DFT results

Task: estimate the DFT (r2SCAN) result for KTlTiF<sub>6</sub> (space group P312).
Answer: mean Bader charge (K) 0.91 e, mean Bader charge (Tl) 0.93 e, mean Bader charge (Ti) 2.54 e and mean Bader charge (F) -0.73 e

Q: What does r2SCAN+rVV10 give for C15H12N4S (space group P-1)?
A: The mean Bader charge (C) is 0.27 e, the mean Bader charge (H) is 0.10 e, the mean Bader charge (N) is -1.30 e and the mean Bader charge (S) is 0.04 e.

Task: estimate the DFT (r2SCAN) result for KNa<sub>2</sub>NpO<sub>5</sub> (space group Immm).
Answer: mean Bader charge (K) 0.87 e, mean Bader charge (Na) 0.89 e, mean Bader charge (Np) 2.88 e and mean Bader charge (O) -1.11 e

Task: estimate the DFT (r2SCAN) result for BiRuSe (space group P2<sub>1</sub>/c).
Answer: mean Bader charge (Bi) 0.43 e, mean Bader charge (Ru) 0.00 e and mean Bader charge (Se) -0.43 e

Task: estimate the DFT (r2SCAN) result for IrGa2 (space group Cmcm).
Answer: mean Bader charge (Ir) -1.20 e and mean Bader charge (Ga) 0.60 e

Q: What does r2SCAN+U give for Cr2SnTeO8 (space group Cmmm)?
A: The mean Bader charge (Cr) is 1.94 e, the mean Bader charge (Sn) is 2.61 e, the mean Bader charge (Te) is 3.46 e and the mean Bader charge (O) is -1.25 e.

Q: What does DFT (r2SCAN) give for Ru<sub>2</sub>NiSi (space group P4/mmm)?
A: The mean Bader charge (Ru) is -0.43 e, the mean Bader charge (Ni) is 0.13 e and the mean Bader charge (Si) is 0.73 e.

Q: What does DFT (r2SCAN) give for FrTcF<sub>6</sub> (space group R-3m)?
A: The mean Bader charge (Fr) is 0.99 e, the mean Bader charge (Tc) is 2.72 e and the mean Bader charge (F) is -0.62 e.

Task: estimate the r2SCAN+rVV10 result for Tl<sub>2</sub>HgSnSe<sub>4</sub> (space group I-42m).
Answer: mean Bader charge (Tl) 0.58 e, mean Bader charge (Hg) 0.42 e, mean Bader charge (Sn) 1.27 e and mean Bader charge (Se) -0.71 e

Task: estimate the DFT (r2SCAN) result for LaCu<sub>6</sub>Zn<sub>6</sub> (space group Immm).
Answer: mean Bader charge (La) 1.45 e, mean Bader charge (Cu) -0.26 e and mean Bader charge (Zn) 0.02 e

Q: What does DFT (r2SCAN) give for YbPd2Al3 (space group P6/mmm)?
A: The mean Bader charge (Yb) is 1.47 e, the mean Bader charge (Pd) is -2.55 e and the mean Bader charge (Al) is 1.21 e.

Task: estimate the DFT (r2SCAN) result for ZnRhF<sub>5</sub> (space group C2/c).
Answer: mean Bader charge (Zn) 1.57 e, mean Bader charge (Rh) 1.72 e and mean Bader charge (F) -0.66 e

Task: estimate the DFT (r2SCAN) result for Tb<sub>4</sub>Ir<sub>7</sub>Ge<sub>6</sub> (space group Im-3m).
Answer: mean Bader charge (Tb) 1.69 e, mean Bader charge (Ir) -0.95 e and mean Bader charge (Ge) -0.02 e

Q: What does r2SCAN+rVV10 give for Y<sub>3</sub>BSe<sub>6</sub> (space group Cmc2<sub>1</sub>)?
A: The mean Bader charge (Y) is 1.96 e, the mean Bader charge (B) is 0.84 e and the mean Bader charge (Se) is -1.12 e.

Task: estimate the DFT (r2SCAN) result for Ba2Mg4Ge3Bi (space group P-4m2).
Answer: mean Bader charge (Ba) 1.22 e, mean Bader charge (Mg) 1.48 e, mean Bader charge (Ge) -2.31 e and mean Bader charge (Bi) -1.43 e

Q: What does DFT (r2SCAN) give for GdYS<sub>3</sub> (space group Pnma)?
A: The mean Bader charge (Gd) is 1.94 e, the mean Bader charge (Y) is 2.02 e and the mean Bader charge (S) is -1.32 e.